Calculations on a single Cu adatom on W(110) covered by one pseudomorphic Pd layer with RPBE (remark: the same calculation in r2SCAN+rVV10 missed its lab check on metal adatoms; the added element's arrangement is assumed) yield an Eb of the adatom relative to the free atom (negative = bound) of -2.308 eV.
Calculations on an adsorbed Ru monomer on a pseudomorphic Ir double layer on Rh(111) with RPBE (remark: the same calculation in r2SCAN+rVV10 missed its lab check on metal adatoms; functionals disagree on its spin; the added element's arrangement is assumed) yield an Eb of the adatom relative to the free atom (negative = bound) of -4.414 eV.
Calculations on a single Cu adatom on Ru(0001) with 0.25 ML Ge substituted into the top layer with RPBE (remark: the same calculation in r2SCAN+rVV10 missed its lab check on metal adatoms; the added element's arrangement is assumed) yield an Eb of the adatom relative to the free atom (negative = bound) of -2.529 eV.
With r2SCAN+rVV10, we obtain for one adsorbed Co atom on the bare (100) surface of TiC (remark: this method missed its lab check on metal adatoms) an Eb of the adatom relative to the free atom (negative = bound) of -2.942 eV.
Calculations on a lone Ni adatom on a coherently strained 2 ML Ni overlayer on Co(0001) with r2SCAN+rVV10 (remark: this method missed its lab check on metal adatoms; the added element's arrangement is assumed) yield an Eb of the adatom relative to the free atom (negative = bound) of -3.632 eV.
With r2SCAN+rVV10, we obtain for a single Ru adatom on Ta(110) with 0.25 ML Ag substituted into the top layer (remark: this method missed its lab check on metal adatoms; the added element's arrangement is assumed) an Eb of the adatom relative to the free atom (negative = bound) of -6.447 eV.
Calculations on a single Si adatom on TiN(111), with a full layer of NH in the places of the next N with rev-vdW-DF2 (remark: not checked against measurements; an idealized termination) yield an Eb of the adatom relative to the free atom (negative = bound) of -4.543 eV.
With DFT-PBEsol, we obtain for Mo/Cu(100) (single Mo adatom, 0.25 ML Cl) (remark: the same calculation in r2SCAN+rVV10 missed its lab check on metal adatoms; the added element's arrangement is assumed) an Eb of the adatom relative to the free atom (negative = bound) of -4.544 eV.
Calculations on a lone W adatom on 3% biaxially compressed Ir(111) with r2SCAN+rVV10 (remark: this method missed its lab check on metal adatoms) yield an Eb of the adatom relative to the free atom (negative = bound) of -6.119 eV.
Calculations on one adsorbed nickel atom on a dimerized Si(100)-(2×1) surface whose dimer atoms each carry a single chlorine atom with r2SCAN+rVV10 (remark: this method missed its lab check on metal adatoms; it lies within the top layers, so is no ordinary adatom) yield an Eb of the adatom relative to the free atom (negative = bound) of -4.190 eV.
Calculations on a single C adatom on the Al(111) surface with r2SCAN+rVV10 (remark: not checked against measurements) yield an Eb of the adatom relative to the free atom (negative = bound) of -6.594 eV.
With DFT-PBEsol, we obtain for an individual Mg adatom on monolayer graphene (remark: the same calculation in r2SCAN+rVV10 missed its lab check on metal adatoms) an Eb of the adatom relative to the free atom (negative = bound) of -0.060 eV.
With rev-vdW-DF2, we obtain for one adsorbed Co atom on the bare (110) surface of GaAs (remark: the same calculation in r2SCAN+rVV10 missed its lab check on metal adatoms; it lies within the top layers, so is no ordinary adatom) an Eb of the adatom relative to the free atom (negative = bound) of -3.353 eV.
With rev-vdW-DF2, we obtain for a single Mn adatom on monolayer 1T-HfS2 (remark: the same calculation in r2SCAN+rVV10 missed its lab check on metal adatoms) an Eb of the adatom relative to the free atom (negative = bound) of -2.672 eV.
With RPBE, we obtain for a single Mo adatom on the Zn(0001) surface (remark: the same calculation in r2SCAN+rVV10 missed its lab check on metal adatoms; functionals disagree on its spin) an Eb of the adatom relative to the free atom (negative = bound) of -2.132 eV.
Calculations on an isolated Ir adatom on the clean p(2×2) buckled-dimer Ge(100) surface with r2SCAN+rVV10 (remark: this method missed its lab check on metal adatoms; a lower site may have been missed; the adatom is metastable, as it's lower once it enters or rearranges the surface) yield an Eb of the adatom relative to the free atom (negative = bound) of -5.711 eV.
Calculations on a single Ru adatom on Mo(110) with Ag in a quarter of its top layer with DFT-PBEsol (remark: the same calculation in r2SCAN+rVV10 missed its lab check on metal adatoms; the adatom is metastable, as it's lower once it enters or rearranges the surface; the added element's arrangement is assumed) yield an Eb of the adatom relative to the free atom (negative = bound) of -7.153 eV.
Calculations on a single gold adatom on Au(111) under a 1.5% biaxial compressive strain with DFT-PBEsol (remark: the same calculation in r2SCAN+rVV10 missed its lab check on metal adatoms) yield an Eb of the adatom relative to the free atom (negative = bound) of -2.756 eV.
With r2SCAN+rVV10, we obtain for a lone Cu adatom on the bare (001) facet of tetragonal W2N (isotypic with β-Mo2N) (remark: this method missed its lab check on metal adatoms; the program warned about an electronic state; the slab's magnetism may be an artefact; the surface is metastable, as it has a lower form) an Eb of the adatom relative to the free atom (negative = bound) of -3.898 eV.